Compound, Space group, System, Functional, Remark, Result
8-formula-unit SrZrO₃ perovskite supercell with 2 Hf substituted for Zr, -, disorder modeled by one quasirandom supercell at zero stress, r2SCAN+rVV10, not checked against measurements, energy relative to 0.75 perovskite SrZrO3 + 0.25 perovskite SrHfO3 1.3 meV per formula unit
O at an interstitial site in amorphous In-Ga-Zn oxide (In:Ga:Zn = 3:1:2 at. ratio), -, -, HISS, a learned potential made the glass; not checked against measurements; it may sooner change its charge at most sites; a lower hop is often missed, "standard deviation over sites of the lowest single-hop barrier (charge 0, the O-O bond passes to another pair of O) 0.27 eV"
ordered Hf₀.₅Zr₀.₅O₂, P2₁, "Re_Hf, alloy with ordered site occupancies", r2SCAN with HSE06 band edges, "spin-orbit coupling matters here, and is left out; less sure for a partly filled d or f shell; the host's gap may be too narrow", transition level above valence band (0/-1) 4.17 eV; transition level below conduction band (0/-1) 1.54 eV; transition level above valence band (-1/-3) 4.60 eV; transition level below conduction band (-1/-3) 1.10 eV
fluorine-passivated Si(100)-2×1 surface with a single F on every dimer atom, -, "N atom (in C2H6N; bonded to 2 C, and to Si of the surface) of reacted Ta(NMe2)5 (split into C8H24FN4Ta (with F from the slab, with no bond to the surface) and C2H6N (on Si)), coverage 0.85 × 10¹⁴ cm⁻²", r2SCAN on r2SCAN+rVV10 geometries, other products may be lower, "Bader charge of N (ground state) -1.57 e; Bader charge of N (with the core hole, counting its charge) -1.36 e; adsorbate's gain of Bader electrons with the core hole (which overstates the charge transfer) 0.21"